Compound, System, Functional, Remark, Result
non-crystalline HfO2 with an areal fluorine density of 6.7 atoms nm⁻², "reaction F* + HfCl4 → Cl* + HfFCl3 at a full inhibitor layer of aniline (bound by aniline → aniline*; 3.3 per nm²), 1.19 nm² cell", optB88-vdW//r²SCAN+rVV10, not checked against measurements; one patch of a glass that a learned potential made; the slab has a lower form, reaction energy from the separated reactants to the adsorbed products -0.67 eV; ΔEr for non-interacting reactants going to non-interacting products 0.00 eV
clean (100) surface of TiN, "reaction C12H28NSi* → CH3* + C11H25NSi* at a full inhibitor layer of (dimethylamino)dimethyl(octyl)silane (bound by SiMe2(nOct)(NMe2) → SiC12H28N* + ½ H2; 1.1 per nm²), 1.78 nm² cell", RPBE//r²SCAN+rVV10, r2SCAN+rVV10 missed its lab check on layers' densities and losses; the products may lie far above their lowest places, "reaction energy ΔE, products in the adsorbed state 2.20 eV"
Si-H-terminated α-cristobalite SiO2(101) (4.9 groups/nm²), "reaction Si-H* + Hf(MeCp)2Me(OMe) → Si-OMe* + HfH(MeCp)2Me (Hf(MeCp)2Me(OMe) = methoxo(methyl)bis(methylcyclopentadienyl)hafnium), 1.63 nm² cell", r²SCAN+rVV10, not checked against measurements, reaction energy from the separated reactants to the adsorbed products -0.24 eV; ΔEr for non-interacting reactants going to non-interacting products 0.28 eV; gaseous product desorption energy 0.52 eV
clean (0001) surface of ruthenium, "reaction [C6H17N2Si]* + HfCp2Me2 → Me* + [C6H17N2Si]Hf(C5H5)2Me* (HfCp2Me2 = bis(cyclopentadienyl)dimethylhafnium) at a full inhibitor layer of bis(dimethylamino)dimethylsilane (bound by SiMe2(NMe2)2 → SiC6H17N2* + ½ H2; 1.9 per nm²), 1.57 nm² cell", r²SCAN+rVV10, not checked against measurements, reaction energy from the separated reactants to the adsorbed products 0.25 eV
clean (111) surface of copper, "reaction HfCp2Me2 → HfC11H13* + CH3* (HfCp2Me2 = bis(cyclopentadienyl)dimethylhafnium) at a full inhibitor layer of 3-hexyne (bound by hexyne → C6H9* + ½ H2; 2.7 per nm²), 1.48 nm² cell", optB88-vdW//r²SCAN+rVV10, "not checked against measurements; a surface atom is drawn up, over an unknown barrier", reaction energy from the separated reactants to the adsorbed products 2.15 eV